DFT results

According to r2SCAN+rVV10, Ni on Ga's site in zinc-blende GaSb [F-43m] (remark: this charge state isn't settled) has a Ni site-projected magnetic moment inside the PAW augmentation sphere, defect charge 0 of 0.66 Bohr magnetons and a Ni site-projected magnetic moment inside the PAW augmentation sphere, defect charge -2 of 0.50 Bohr magnetons.
According to DFT (r2SCAN), the Ni_Sc defect in Al7N8Sc [Cm] (an ordered alloy) has a Ni site-projected magnetic moment inside the PAW augmentation sphere, defect charge +1 of 1.29 Bohr magnetons, a Ni site-projected magnetic moment inside the PAW augmentation sphere, defect charge 0 of 1.78 Bohr magnetons, a Ni site-projected magnetic moment inside the PAW augmentation sphere, defect charge -1 of 1.55 Bohr magnetons and a Ni site-projected magnetic moment inside the PAW augmentation sphere, defect charge -2 of 0.95 Bohr magnetons.